Computed values

Within r²SCAN, GaAlAs2 (space group Pmm2) (on the lattice of GaAlP2) is found to have a lowest optical phonon at the zone centre (negative if imaginary) of 59.65 cm⁻¹, a mean electronic relative permittivity of 9.022 and a long-wavelength refractive index (mean over directions) of 3.004.

orthorhombic RuNO2F6 (space group Cmmm) (at 6 GPa) was studied in r²SCAN (remark: doubtful: differences from other cells or methods may come from unequal k-meshes, smearings or other settings), where its largest spin moment on one atom equals 1.578 μB.

AuC2N3 (space group Cmcm) (-1.2% biaxial strain in the (001) plane) was studied in r2SCAN+D3(BJ), where its energy relative to the unstrained cell equals 0.512 meV/atom and its mean in-plane stress, positive in tension equals -0.511 GPa.

TiNbNi2Zn2 (space group P-3m1) was studied in r²SCAN, where its density of states within about 0.2 eV of the Fermi level equals 0.423 states/eV per atom.